Calculated properties

| crystal | space group | method | result |
|---|---|---|---|
| monoclinic Sc3TeSe | P21/m, No. 11 | r2SCAN meta-GGA | magnetization M 0.0 μB/atom |
| cubic IrRhCo4 | F-43m, No. 216 | r2SCAN meta-GGA | imaginary part of the interband dielectric function at 3 eV 19; imaginary part of the interband dielectric function at 5 eV 6.0 |
| hexagonal AgCaAs | P63mc, No. 186 | r2SCAN meta-GGA | ΔHf -0.9 eV/atom |
| cubic potassium hexaboride (KB6) | Pm-3m, No. 221 | r2SCAN meta-GGA | average QTAIM atomic volume of K 16.2 Å³; average QTAIM atomic volume of B 9.7 Å³ |
| tetragonal AlWP | I4mm, No. 107 | r2SCAN meta-GGA | mean atomic volume 14 Å³/atom |
| tetragonal Cs2GeBr2Cl4 | I4/mmm, No. 139 | r2SCAN+rVV10 shifted to the HSE06 gap | RI (long-wavelength limit) 1.82; electronic part of the relative permittivity (εel) 3.31; refractive index n (λ = 589 nm) 1.87; birefringence in the long-wavelength limit 0.047; Δn at 589 nm 0.063; photon energy hν at the 1 per micron onset of direct absorption 3.13 eV |
| triclinic Hf13S24 | P-1, No. 2 | r2SCAN meta-GGA | elastic stiffness C44 41.9 GPa; elastic stiffness C55 39.5 GPa; elastic stiffness C66 40.4 GPa; elastic stiffness C14 -5.8 GPa; elastic stiffness C15 16.4 GPa; elastic stiffness C16 -22.8 GPa |
| C16H26Cl2CoN2O2 | P-1 | r2SCAN+rVV10 | magnetization 0.080 T |
| ZrPd6Au5 | Cmmm | r2SCAN meta-GGA | distance between the nearest palladium and gold atoms 2.79 angstrom; distance between the nearest zirconium and palladium atoms 2.79 angstrom |
| trigonal OsCrRbO6 | P312, No. 149 | r2SCAN meta-GGA | magnitude of the Cr spin magnetic moment with spin-orbit coupling 1.96 Bohr magnetons |
| rhombohedral MgZrB2O6 | R-3, No. 148 | r2SCAN meta-GGA | electron effective mass m* 3.00 m₀ |
| tetragonal PdBaGe3 | I4mm, No. 107 | r2SCAN meta-GGA | Drude plasma frequency 4.97 eV; vF,rms 7.88 ×10⁵ m/s; ρ0 × λ 16.7 ×10⁻¹⁶ Ω m²; min. plasma freq. 3.93 eV; largest intraband plasma frequency 5.41 eV; resistivity–mean free path product along the best axis 14.9 ×10⁻¹⁶ Ω m² |
| monoclinic C6H14AgClN2O4 | P21/m, No. 11 | r2SCAN+rVV10 | b-axis hole effective mass 3.5 m₀; hole effective mass along a direction 2° from [101] 3.9 m₀ |
| cubic MoSI | F-43m, No. 216 | r2SCAN shifted to the HSE06 gap | direct absorption coefficient at 589 nm 0.76 per μm; ideal PCE at 0.5 μm absorber thickness (direct transitions only) 16.3 % |
| monoclinic TiIn3Br6 | P21/c, No. 14 | r2SCAN+U+rVV10 | ΔHf -1.0 eV/atom |
| rhombohedral K6OBr4 | R-3c, No. 167 | r2SCAN meta-GGA | r2SCAN-calculated gap in the absence of spin-orbit effects 2.26 eV |